Simulation summary

1. ordered Zr0.25Ti0.75N (I4/mmm), (100) facet, film 10.8 angstroms in thickness: HSE (remark: doubtful: it includes the strain energy of another functional's geometry) surface energy γ 1.4 J/m^2